First-principles data

Crystal, Case, Functional, Remark, Result
amorphous Al2O3 with 7.2 OH per nm², "reaction O-[C4H12NSi]* + Hf(NMe2)4 → O-Hf(NMe2)3* + [C4H12NSi]NMe2 (Hf(NMe2)4 = tetrakis(dimethylamido)hafnium) at a full inhibitor layer of bis(dimethylamino)dimethylsilane (bound by SiMe2(NMe2)2 + H* → SiC4H12N* + C2H7N; 1.8 per nm²), 1.11 nm² cell", ωB97M-V//r2SCAN+rVV10, not checked against measurements; one patch of a glass that a learned potential made; the slab has a lower form, "final-state energy with products adsorbed, relative to reactants at infinite separation 0.31 eV; ΔE_rxn (separated reactants → separated products) -0.38 eV"
non-crystalline Si₃N₄ with 4.3 surface NH₂ and 4.3 surface NH per square nanometer, "reaction N-H* + MoCp2H2 → N-MoH2(C5H5)* + CpH (MoCp2H2 = bis(cyclopentadienyl)dihydridomolybdenum) at a full inhibitor layer of acetylacetone (enol) (bound by Hacac + NH2* → C5H7O2* + NH3; 3.4 per nm²), less one molecule per cell,, 1.16 nm² cell", r2SCAN+rVV10, not checked against measurements; its edge-sharing tetrahedra may be unusually reactive; one patch of a glass that a learned potential made; the slab has a lower form, "final-state energy with products adsorbed, relative to reactants at infinite separation 2.46 eV; ΔE_rxn (separated reactants → separated products) 2.03 eV"
reaction Ti(HI)N* → TiN* + HI* on N/Ti-terminated TiN(100), -, r2SCAN+rVV10//rev-vdW-DF2, this method puts whole depositions too far uphill, energy of reaction with all species adsorbed separately 0.45 eV
CoCl(ad) + H(ad) → Co(ad) + HCl(ad) on Co(0001), -, r2SCAN+rVV10//rev-vdW-DF2, this method puts whole depositions too far uphill, energy of reaction with all species adsorbed separately 1.93 eV